Calculated properties

When Sr₂Ni₃PtSb₄ (space group P-4m2) is calculated with r2SCAN, the plasma frequency is 3.90 eV, the rms Fermi velocity is 4.66 ×10⁵ m/s, the resistivity times mean free path is 16.6 ×10⁻¹⁶ Ω m², the lowest plasma frequency is 2.94 eV, the highest plasma frequency is 4.30 eV and the resistivity times mean free path along best axis is 13.8 ×10⁻¹⁶ Ω m².
When Zr₃Pd₂PtIn₃ (space group P-62m) is calculated with r2SCAN, the plasma frequency is 2.54 eV, the rms Fermi velocity is 3.92 ×10⁵ m/s, the resistivity times mean free path is 30.4 ×10⁻¹⁶ Ω m², the lowest plasma frequency is 0.67 eV, the highest plasma frequency is 4.29 eV and the resistivity times mean free path along best axis is 10.6 ×10⁻¹⁶ Ω m².
We ran r2SCAN on tulameenite (FePt₂Cu) and found that its plasma frequency is 3.13 eV, its rms Fermi velocity is 4.17 ×10⁵ m/s, its resistivity times mean free path is 23.3 ×10⁻¹⁶ Ω m², its lowest plasma frequency is 2.84 eV, its highest plasma frequency is 3.65 eV and its resistivity times mean free path along best axis is 16.3 ×10⁻¹⁶ Ω m².
When Fe₂AsS₃ (space group Pm) is calculated with r2SCAN, the plasma frequency is 1.08 eV, the rms Fermi velocity is 3.00 ×10⁵ m/s, the resistivity times mean free path is 132 ×10⁻¹⁶ Ω m², the lowest plasma frequency is 0.59 eV, the highest plasma frequency is 1.52 eV and the resistivity times mean free path along best axis is 74.9 ×10⁻¹⁶ Ω m².
When SrMg₃Rh (space group P2₁/m) is calculated with r2SCAN, the plasma frequency is 3.85 eV, the rms Fermi velocity is 5.19 ×10⁵ m/s, the resistivity times mean free path is 18.7 ×10⁻¹⁶ Ω m², the lowest plasma frequency is 3.32 eV, the highest plasma frequency is 4.42 eV and the resistivity times mean free path along best axis is 14.9 ×10⁻¹⁶ Ω m².
When Ca₃Rh₂Ge₂ (space group Pbcm) is calculated with r2SCAN, the plasma frequency is 1.83 eV, the rms Fermi velocity is 2.83 ×10⁵ m/s, the resistivity times mean free path is 45.5 ×10⁻¹⁶ Ω m², the lowest plasma frequency is 1.05 eV, the highest plasma frequency is 2.24 eV and the resistivity times mean free path along best axis is 33.9 ×10⁻¹⁶ Ω m².
When Hf₅Fe₄Ag (space group P4/mmm) is calculated with r2SCAN, the plasma frequency is 3.42 eV, the rms Fermi velocity is 4.04 ×10⁵ m/s, the resistivity times mean free path is 18.0 ×10⁻¹⁶ Ω m², the lowest plasma frequency is 1.90 eV, the highest plasma frequency is 3.97 eV and the resistivity times mean free path along best axis is 13.7 ×10⁻¹⁶ Ω m².
We ran r2SCAN on Zr2TiNi4As4 (space group Pm) and found that its plasma frequency is 1.13 eV, its rms Fermi velocity is 1.88 ×10⁵ m/s, its resistivity times mean free path is 82.1 ×10⁻¹⁶ Ω m², its lowest plasma frequency is 0.93 eV, its highest plasma frequency is 1.24 eV and its resistivity times mean free path along best axis is 68.6 ×10⁻¹⁶ Ω m².
We ran r2SCAN on MgPd2Sb (space group P63/mmc) and found that its plasma frequency is 4.82 eV, its rms Fermi velocity is 7.80 ×10⁵ m/s, its resistivity times mean free path is 16.7 ×10⁻¹⁶ Ω m², its lowest plasma frequency is 4.29 eV, its highest plasma frequency is 5.75 eV and its resistivity times mean free path along best axis is 12.1 ×10⁻¹⁶ Ω m².
We ran r2SCAN on Cs₅Ac₂F₁₂ (space group C2/m) and found that its plasma frequency is 0.26 eV, its rms Fermi velocity is 0.29 ×10⁵ m/s, its resistivity times mean free path is 229 ×10⁻¹⁶ Ω m², its lowest plasma frequency is 0.20 eV, its highest plasma frequency is 0.33 eV and its resistivity times mean free path along best axis is 152 ×10⁻¹⁶ Ω m².
We ran r2SCAN on MnPd8Sn2 (space group Immm) and found that its plasma frequency is 4.18 eV, its rms Fermi velocity is 5.67 ×10⁵ m/s, its resistivity times mean free path is 17.2 ×10⁻¹⁶ Ω m², its lowest plasma frequency is 3.85 eV, its highest plasma frequency is 4.36 eV and its resistivity times mean free path along best axis is 15.4 ×10⁻¹⁶ Ω m².
When Nb₆VPt (space group Pm-3) is calculated with r2SCAN, the plasma frequency is 3.69 eV, the rms Fermi velocity is 3.06 ×10⁵ m/s, the resistivity times mean free path is 11.9 ×10⁻¹⁶ Ω m² and the spin polarisation of current is 20 %.
We ran r2SCAN on Mg₄Ag₃In (space group P4/mmm) and found that its plasma frequency is 6.97 eV, its rms Fermi velocity is 11.6 ×10⁵ m/s, its resistivity times mean free path is 12.2 ×10⁻¹⁶ Ω m², its lowest plasma frequency is 6.79 eV, its highest plasma frequency is 7.05 eV and its resistivity times mean free path along best axis is 11.9 ×10⁻¹⁶ Ω m².
When HoCoSi (space group Pnma) is calculated with r2SCAN, the plasma frequency is 2.22 eV, the rms Fermi velocity is 2.11 ×10⁵ m/s, the resistivity times mean free path is 22.6 ×10⁻¹⁶ Ω m², the lowest plasma frequency is 1.91 eV, the highest plasma frequency is 2.53 eV and the resistivity times mean free path along best axis is 18.2 ×10⁻¹⁶ Ω m².
We ran r2SCAN on HfNbAu (space group P4/nmm) and found that its plasma frequency is 4.67 eV, its rms Fermi velocity is 4.54 ×10⁵ m/s, its resistivity times mean free path is 10.6 ×10⁻¹⁶ Ω m², its lowest plasma frequency is 3.71 eV, its highest plasma frequency is 5.08 eV and its resistivity times mean free path along best axis is 8.70 ×10⁻¹⁶ Ω m².
When YIrIn4 (space group Cmcm) is calculated with r2SCAN, the plasma frequency is 4.58 eV, the rms Fermi velocity is 7.43 ×10⁵ m/s, the resistivity times mean free path is 18.0 ×10⁻¹⁶ Ω m², the lowest plasma frequency is 3.50 eV, the highest plasma frequency is 5.33 eV and the resistivity times mean free path along best axis is 13.4 ×10⁻¹⁶ Ω m².